ωB97M-V//ωB97X-D3(BJ) gives gaseous Me2S2 (name: dimethyl disulfide) (remark: not checked against measurements) an anion vertical detachment energy of 1.80 eV.
PBE0-D3(BJ)//ωB97X-D3(BJ) gives gaseous BCl2(OtBu) (name: (tert-butoxy)dichloroborane) (remark: not checked against measurements; the ion is at best metastable) an anion vertical detachment energy of 1.41 eV.
PBE0-D3(BJ)//ωB97X-D3(BJ) gives gaseous CoFCl2 (name: dichlorofluorocobalt) (remark: not checked against measurements; not a one-electron transition, so may not be a spectrum's first strong band) an anion vertical detachment energy of 4.59 eV.
CCSD(T)//ωB97X-D3(BJ) predicts that gaseous Ir(OH) (name: hydroxoiridium) (remark: not checked against measurements; a ground state's spin is unsure; not a one-electron transition, so may not be a spectrum's first strong band) has an anion vertical detachment energy of 1.51 eV.
PBE0-D3(BJ)//ωB97X-D3(BJ) predicts that gaseous ZnEtI (name: ethyliodozinc) (remark: not checked against measurements; probably a little low, as the bonds to iodine come out too short) has an anion vertical detachment energy of 1.40 eV.
r2SCAN-D4//ωB97X-D3(BJ) predicts that gaseous TaOF (name: fluorooxotantalum) (remark: not checked against measurements; lacks the spin-orbit correction) has an anion vertical detachment energy of 1.63 eV.
B2GP-PLYP-D3(BJ)//ωB97X-D3(BJ) gives gaseous Co(NH2)(chd) (name: amido(1,3-cyclohexadiene)cobalt) (remark: not checked against measurements; a ground state's spin is unsure) an anion vertical detachment energy of 1.49 eV.
CCSD(T)//ωB97X-D3(BJ) predicts that gaseous SiEtF3 (name: ethyltrifluorosilane) (remark: not checked against measurements; the ion is at best metastable) has an anion vertical detachment energy of 1.58 eV.
r2SCAN-D4//ωB97X-D3(BJ) gives gaseous ZnO (name: zinc monoxide) (remark: not checked against measurements) an anion vertical detachment energy of 2.28 eV.
B2GP-PLYP-D3(BJ)//ωB97X-D3(BJ) predicts that gaseous WCl5(AsH3) (name: (arsine)pentachlorotungsten) (remark: not checked against measurements; an electronic state is unsure) has an anion vertical detachment energy of 3.45 eV.
CCSD(T)//ωB97X-D3(BJ) predicts that gaseous Si2H4 (name: disilene) (remark: not checked against measurements; spin-contaminated) has an anion vertical detachment energy of 1.63 eV.
B2GP-PLYP-D3(BJ)//ωB97X-D3(BJ) gives gaseous HNCO (name: isocyanic acid) (remark: not checked against measurements; the ion is at best metastable) an anion vertical detachment energy of 0.76 eV.